Ti2Pd2Ag, (100) film, about 15 Å thick (on the ordered crystal's own axes), with Cu for the outermost Pd / PBEsol / net magnetic moment μ: 0.12 μB/atom
CoCuAl3 [R3m], (11-20) surface, 6.8 Å film / r²SCAN / net magnetic moment μ: 0.33 μB/atom
cubic Cr3Co [Pm-3n] / PBEsol / net magnetic moment μ: 0.33 μB/atom
K2TlFeO4 [I-4] / rSCAN (remark: not the ground state) / net magnetic moment μ: 0.62 μB/atom
tetragonal Mn2AlSi [P4/mmm], (110) surface, t_film = 6.1 Å / r2SCAN+rVV10 / net magnetic moment μ: 1.52 μB/atom
Mn2Pt6Ni [Fmmm], (001) surface, 17.4 Å film / r²SCAN (remark: not the ground state) / net magnetic moment μ: 1.12 μB/atom
tetragonal RbKMn2F6 [I-42m] / LDA+U (remark: not the ground state) / net magnetic moment μ: 1.00 μB/atom
cubic Tl2ReCl6 [Fm-3m], (111) surface, t_film = 5.6 Å / PBEsol+SOC (remark: not the ground state) / net magnetic moment μ: 0.33 μB/atom
YMoO3 [Pnma], (100) surface, 5.9 Å film / r²SCAN (remark: not the ground state; doubtful: the cell's symmetry or starting geometry may have kept it from a lower structure) / net magnetic moment μ: 0.20 μB/atom
orthorhombic MgYCo2Cu2 [Imm2] / WC / net magnetic moment μ: 0.27 μB/atom
trigonal Ru2Co3Ni [P3m1], (11-20) surface, t_film = 7.8 Å / HSE06 (remark: doubtful: the cells may be in different spin or electronic states, so their differences needn't come from the stated change) / net magnetic moment μ: 1.30 μB/atom
tetragonal Mg3MnO4 [I4/mmm], (100) surface, t_film = 6.4 Å / BEEF-vdW (remark: not the ground state) / net magnetic moment μ: 0.62 μB/atom